{"compound": "slab model of the monoclinic Hf0.5Zr0.5O2 (-111) surface (P21/c, free-standing, 5 cation layers)", "system": "1 NH3 adsorbed on each side of the slab per 44 Å² cell, alternating Hf and Zr cation planes", "method": "r2SCAN on r2SCAN+rVV10 geometries", "remark": "not checked against measurements", "surface energy (mean of both faces, relative to the crystal and free NH3 at 0 K) [J/m²]": 0.8, "energy with respect to the bulk monoclinic (P21/c) phase and isolated NH3 at 0 K [meV per cation]": 211.5, "reaction energy per NH3 taken up by the bare film (negative if exothermic) [eV]": -1.169}
{"compound": "T-phase (P42/nmc) ZrO2 (112) film with 8 layers of metal ions and vacuum on both sides", "system": "bare slab, Miller indices for a 3.6 × 3.6 × 5.2 Å cell", "method": "r2SCAN+rVV10", "remark": "not checked against measurements; it may have no barrier to the lower form; only metastable", "surface energy (mean of both faces) [J/m²]": 1.9, "ΔE_tot w.r.t. the bulk P21/c phase [meV per cation]": 621.1, "energy relative to the most stable structure found for this film [meV per cation]": 40, "size of the vacuum-level shift from one face to the other [eV]": 0.02}